DFT results

Q: What does r²SCAN ΔSCF on r²SCAN+rVV10 geometries give for a C atom (bonded to 3 H and C; C-C 1.52 Å; one of 2 alike) of intact adsorbed Ti(OiPr)4 on pristine Cu(111) (coverage 0.67 per nm²) (remark: not checked against measurements; the hole is probably overscreened in this small cell; a charge-transfer final state, so the main line may lie higher)?
A: The core-level C 1s binding-energy shift (relative to C bonded to 3 H and C in gaseous Ti(OiPr)4, after adding the adsorbate-free surface's work function) is 1.18 eV and the final-state (screening) part of the C 1s shift (relative to C bonded to 3 H and C in gaseous Ti(OiPr)4, after adding the adsorbate-free surface's work function) is -0.89 eV.

Q: What does RPBE give for a single S adatom on uncoated TiC(100) (remark: the same calculation in r2SCAN+rVV10 missed its lab check on barriers)?
A: The lowest hopping diffusion barrier is 0.647 eV.